DFT results

Calculations on PdRhMgSb in F-43m with r2SCAN meta-GGA yield a bulk modulus of 133 GPa. Calculations on Cu2SrSiS4 in I222 with r²SCAN shifted to the HSE06 gap yield a refractive index at 589 nm (along a) of 2.60, a refractive index at 589 nm (along b) of 2.57 and a refractive index at 589 nm (along c) of 2.51. With r2SCAN meta-GGA, we obtain for ZnCuRu2Y4 in R-3m a states at the Fermi level per eV per atom of its element (Y 4d) of 0.64, a states at the Fermi level per eV per atom of its element (Ru 4d) of 0.51, a states at the Fermi level per eV per atom of its element (Cu 3d) of 0.14 and a states at the Fermi level per eV per atom of its element (Zn 3d) of 0.012. Calculations on Bi2PbRb2 in C2/m with r²SCAN+rVV10 yield a mean Bader basin volume (Rb) of 31.1 Å³, a mean Bader basin volume (Pb) of 39.5 Å³ and a mean Bader basin volume (Bi) of 50.2 Å³. Calculations on Hf3Zn3N in Fd-3m with r2SCAN meta-GGA yield a states at the Fermi level per eV per atom of its element (Hf 5d) of 0.88, a states at the Fermi level per eV per atom of its element (Zn 3d) of 0.017 and a states at the Fermi level per eV per atom of its element (N 2p) of 0.069. Calculations on LaAu11Al in C2/m with r2SCAN meta-GGA yield a permittivity at 633 nm (ε1) of -12 and a permittivity at 633 nm (ε2) of 16. With r2SCAN meta-GGA, we obtain for ZrCoAl in Pnma a reflectance (450 nm) of 54 %, a reflectance (550 nm) of 57 %, a reflectance (633 nm) of 59 % and a reflectance (650 nm) of 59 %. With r²SCAN+rVV10, we obtain for SeI2Cl in P1 a mean Bader basin volume (Se) of 26.9 Å³, a mean Bader basin volume (I) of 44.9 Å³ and a mean Bader basin volume (Cl) of 31.3 Å³. Calculations on Cr2Cs3I9 in R-3c with r²SCAN+U+rVV10 shifted to the HSE06 gap yield a computed onset above band gap of 0.16 eV, an onset of direct absorption at 10 per μm of 2.19 eV, a direct absorption at 589 nm of 5.9 per μm and an efficiency of an ideal solar cell 0.5 μm thick by direct absorption of 20.2 %. Calculations on RhNi3B2 in C2/m with r2SCAN meta-GGA yield a states at the Fermi level of 0.39 per eV per atom. With r2SCAN meta-GGA, we obtain for A15 triniobium aluminide a mean Bader basin volume (Nb) of 18.1 Å³ and a mean Bader basin volume (Al) of 15.5 Å³. Calculations on ZnBa in Pm-3m with r2SCAN meta-GGA yield a bulk modulus of 23 GPa.